First-principles data

[r2SCAN + spin-orbit coupling] BiRhS (space group P2_13, cubic), p-type carriers (remark: The undoped crystal's own electrons and holes change the coefficient by 10 μV/K or more up to 10¹⁹ per cm³ at 600 K and up to 10²⁰ at 900 K, and the second set's often at heavier doping and lower temperature too. Those values hang on the gap, and on giving electrons and holes the same relaxation time. r2SCAN usually makes a gap too narrow. HSE06 gives these bands a gap of 0.74 eV): peak relaxation-time-normalized power factor at 300 K = 16 ×10¹⁰ W/(m K² s), peak relaxation-time-normalized power factor at 600 K = 39 ×10¹⁰ W/(m K² s), peak relaxation-time-normalized power factor at 900 K = 54 ×10¹⁰ W/(m K² s)